Formula; Symmetry; Method; Computed band gap [eV]
Sc2C; No. 164; HSE06+D3(BJ); 0.00
Pb3CdSe2Te2; No. 160; DFT-LDA; 0.43